Computed values

As measured, undoped Cu2O (Pn-3m) has a band gap of 2.12 eV (300 K). With HSE06, we obtain for Mn incorporated on the Cu sublattice (Mn(Cu)) in cuprite Cu2O (site fraction 1/32) a calculated max. energy gap near EF of 1.212 eV, a calculated gap between the highest occupied and lowest unoccupied levels of 0.590 eV, a total magnetic moment per cell of 4 μ_B and a largest local magnetic moment (spin contribution) of 4.240 μ_B.
Calculations on N incorporated on the C sublattice (N(C)) (site 1 of 5) in Ti2Si3C5 in Cm (site fraction 1/15) with PBEsol yield a calculated max. energy gap near EF of 1.112 eV and a calculated gap between the highest occupied and lowest unoccupied levels of 0.000 eV.